Calculated properties

single Mo adatom on a 2-ML pseudomorphic Ta film on Mo(110) by r²SCAN+rVV10 (remark: this method missed its lab check on metal adatoms; the added element's arrangement is assumed) => ΔE_ads from the free atom (negative = exothermic) -4.404 eV